DFT results

NiSi [Pnma], freestanding 1.17-nm-thick (010)-oriented thin film, 7-atomic-layer slab, ordered O adsorption on the top side at a coverage of 3.5 × 10¹⁴ atoms/cm²
functional: PBEsol on rescaled r2SCAN geometries
DOS at EF per conductor atom: 0.351 states/(eV atom)

Os [P63/mmc], freestanding 0.47-nm-thick (10-10)-oriented thin film, 4-atomic-layer slab, Os-terminated on both sides with an unrelaxed first interlayer spacing of 0.79 Å
functional: PBEsol + non-self-consistent spin-orbit coupling on rescaled r2SCAN geometries
DOS at EF: 1.08 states/(eV atom)

TiSi2 [Fddd], O atoms randomly occupying interstitial sites, c = 11.9/100 per lattice site
functional: r2SCAN on PBEsol geometries
remark: the interstitials may not be on their most stable site; not fully relaxed
DOS at EF: 0.33 states/(eV atom)

RuAl [Pm-3m], randomly placed interstitial H atoms, 11.8 per 100 lattice sites
functional: DFT-PBEsol
DOS at EF: 0.66 states/(eV atom)